the gas-phase reaction Si(SiH3)F3 → Si(SiH3)F2 + F / a collision-limit estimate on ωB97M-V//PBE0-D3(BJ) (remark: not checked against measurements) / log10 of an upper bound on the high-pressure rate constant in s⁻¹ (200 °C) -55.0 / log10 of an upper bound on the high-pressure rate constant in s⁻¹ (300 °C) -42.2 / log10 of an upper bound on the high-pressure rate constant in s⁻¹ (400 °C) -33.3